Sn3Ge4C (P3m1) (at 1.5 GPa) was studied in SevenNet-0 (machine-learned potential) (remark: doubtful: it relaxed to a cell whose proportions differ from the given one's by over 8%; without LO-TO splitting), where its ω_max(Γ) equals 505 1/cm.